[r²SCAN] AlAgCu2Y4 (R-3m): ε″ (interband, 0.5 eV) = 71, ε″ (interband, 0.75 eV) = 36, ε″ (interband, 1 eV) = 21, ε″ (interband, 1.25 eV) = 16, ε″ (interband, 1.5 eV) = 13, ε″ (interband, 2 eV) = 12
[r²SCAN] NiY3Ge3 (C2/m) (remark: metallic, and in good metals electrons carry most of the heat): Pugh's ductility index (B/G) = 1.52, P-wave velocity V_P = 5.26 km/s, sound velocity v_T (shear mode) = 3.11 km/s, Debye sound velocity v_D = 3.45 km/s, characteristic Debye temperature Θ = 374 K, amorphous limit of the lattice thermal conductivity = 0.85 W m⁻¹ K⁻¹
[r²SCAN] Rh7La3B2 (I4/mmm): μ_0M = 0.024 T, Fermi-level spin polarization = -15 %
[r²SCAN] Zn2Ag3Cu3 (Pm): Cu 3d partial density of states at the Fermi level per eV per Cu atom = 0.078, Ag 4d partial density of states at the Fermi level per eV per Ag atom = 0.041, Zn 3d partial density of states at the Fermi level per eV per Zn atom = 0.005
[r²SCAN] Ag2Ca4N (I41/amd): formation energy from the elements = -0.51 eV/atom
[r²SCAN] RuRhGaSi (F-43m): rigidity modulus = 82.4 GPa, Young's modulus of elasticity = 222 GPa, Poisson's ratio = 0.35, ρ_calc = 9.66 g/cm^3, hydrostatic bulk modulus = 242 GPa, universal elastic anisotropy (A_U) = 0.65
[r²SCAN+U] CsHg2Np3Cl12 (C2/m): Hg 5d partial density of states at the Fermi level per eV per Hg atom = 0.002, Np 6d partial density of states at the Fermi level per eV per Np atom = 0.002, Np 5f partial density of states at the Fermi level per eV per Np atom = 0.50, Cl 3p partial density of states at the Fermi level per eV per Cl atom = 0.030
[r²SCAN+rVV10] A7 P (R-3m): avg. Bader vol. (P) = 15.8 Å³
[r²SCAN+U] TiCrO3 (P1): bulk modulus B = 214 GPa
[r²SCAN+rVV10] meyerhofferite (CaB3O3(OH)5·H2O): electron DOS mass m_de = 0.61 m0, electron effective density of states (Nc) at room temperature = 1.2e+19 cm^-3, ΔE to next CB = 1.65 eV, hole effective mass m_h* = 22 m0, m*_DOS,h = 20 m0, effective density of states at the valence band edge at room temperature = 2.3e+21 cm^-3
[r²SCAN] SrMg2Ir (Cmcm): reflectivity at 450 nm = 53 %, reflectivity at 550 nm = 53 %, reflectivity at 633 nm = 56 %, reflectivity at 650 nm = 56 %
[r²SCAN] PrIrP (I41md): 5d-projected electron count per Pr site in the occupied bands = 2.1, normalized first moment of the occupied Pr 5d projected density of states about E_F = -2.92 eV, 5d-projected electron count per Ir site in the occupied bands = 8.1, normalized first moment of the occupied Ir 5d projected density of states about E_F = -2.81 eV, 3p-projected electron count per P site in the occupied bands = 3.6, normalized first moment of the occupied P 3p projected density of states about E_F = -4.14 eV
[r²SCAN] AuPtPd4 (P4/mmm): μ_0M = 0.20 T, Fermi-level spin polarization = -44 %
[r²SCAN] In3PtMg3Ge2 (P-62m): average interband ε₂ between 800 and 2500 nm = 25
[r²SCAN] niobium germanium carbide MAX phase (P63/mmc) (remark: metallic, and in good metals electrons carry most of the heat): electronic thermal conductivity LσT at room temperature (Wiedemann–Franz) = 37 W m⁻¹ K⁻¹, Pugh's ductility index (B/G) = 1.91, P-wave velocity V_P = 6.69 km/s, sound velocity v_T (shear mode) = 3.72 km/s, Debye sound velocity v_D = 4.14 km/s, characteristic Debye temperature Θ = 507 K, amorphous limit of the lattice thermal conductivity = 1.3 W m⁻¹ K⁻¹
[r²SCAN] Zn2Au8Si (Immm): ε″ (interband, 0.5 eV) = 87, ε″ (interband, 0.75 eV) = 54, ε″ (interband, 1 eV) = 29, ε″ (interband, 1.25 eV) = 24, ε″ (interband, 1.5 eV) = 22, ε″ (interband, 2 eV) = 12
[r²SCAN] YPd9Au2 (P4/mmm): plasma energy = 4.23 eV, v_F,rms = 3.47 ×10⁵ m/s, figure of merit ρ_0λ = 12.2 ×10⁻¹⁶ Ω m², ω_p,min = 3.89 eV, largest principal plasma frequency = 4.39 eV, electrical resistivity times electron mean free path (ρ·λ) for transport along the best axis = 11.8 ×10⁻¹⁶ Ω m²
[r²SCAN+rVV10] TmDyCs2Se4 (P2/m): effective electron mass in the b direction = 0.41 m0, m_e* along a = 0.43 m0, electron effective mass perpendicular to the ab plane = 0.55 m0
[r²SCAN+rVV10 shifted to the HSE06 gap] CdPb3Cl8 (C222): E_onset (direct absorption, α = 1/μm) = 3.64 eV, theoretical optical absorption onset relative to E_g = 0.04 eV, E_onset (direct absorption, α = 10/μm) = 3.93 eV, direct absorption coefficient at 589 nm = 0.00 per μm, theoretical maximum power conversion efficiency of a 0.5 μm thick solar cell from direct absorption = 0.8 %
[r²SCAN] Mg2Pt3Ge2 (R3m): ε″ (interband, 3 eV) = 11, ε″ (interband, 5 eV) = 7.8
[r²SCAN] Sn6CoYb3 (Cmcm): principal EFG component V_zz at the Co site = 3.97 ×10²¹ V/m², EFG asymmetry parameter η at the Co site = 0.81, modulus of the cobalt nuclear quadrupole coupling e²Qq/h = 40.3 MHz, frequency of the uppermost Co NQR line = 8.03 MHz
[r²SCAN+rVV10] C11H11NO6 (P-1): 2p-projected electron count per C site in the occupied bands = 2.5, centre of gravity of the occupied C 2p states with respect to the top of the valence band = -5.45 eV, 1s-projected electron count per H site in the occupied bands = 0.6, centre of gravity of the occupied H 1s states with respect to the top of the valence band = -6.48 eV, 2p-projected electron count per O site in the occupied bands = 4.7, centre of gravity of the occupied O 2p states with respect to the top of the valence band = -4.52 eV
[r²SCAN] InRh3Mg2 (P4/mmm): ε″ (interband, 0.5 eV) = 32, ε″ (interband, 0.75 eV) = 21, ε″ (interband, 1 eV) = 17, ε″ (interband, 1.25 eV) = 15, ε″ (interband, 1.5 eV) = 15, ε″ (interband, 2 eV) = 14
[r²SCAN] Ti6Ge2Sb (P-62m): average Ti Bader charge = 0.99 e, average Ge Bader charge = -1.93 e, average Sb Bader charge = -2.05 e